DFT results

Task: estimate the r2SCAN result for Ga2InAlO6 [R3].
Answer: computed electronic band gap 3.37 eV

Task: estimate the PBE result for PdPtIr2Si4 [Pm].
Answer: computed electronic band gap 0.00 eV